| Formula | Space group | Method | Remark | Formation energy referenced to the F-43m phases of AlSb and InSb [meV atom⁻¹] |
|---|---|---|---|---|
| tetragonal ordered Al0.5In0.5Sb | P-4m2, tetragonal | HSEsol | doubtful: it includes the strain energy of another functional's geometry | 5.042 |